- ordered Ga₀.₆Al₀.₄P₀.₂Sb₀.₄As₀.₄ in Cm: DFT-r2SCAN (remark: doubtful: it includes the strain energy of another functional's geometry) energy of mixing from Ga3Al2PAs4 and Ga3Al2PSb4 in the Cm structure 15.58 meV/atom